[HSE06 on r²SCAN geometries] cubic InAs in F-43m, Mn on In's site at the coherent twin boundary on (111), rotational twin, charge state -1 (remark: not checked against measurements): segregation energy (on the site nearest the fault plane, negative if bound, from the side of the polar fault on which the guest's energy is lower) = -0.002 eV, segregation energy (on the lowest site near the fault, negative if bound, from the side of the polar fault on which the guest's energy is lower) = -0.002 eV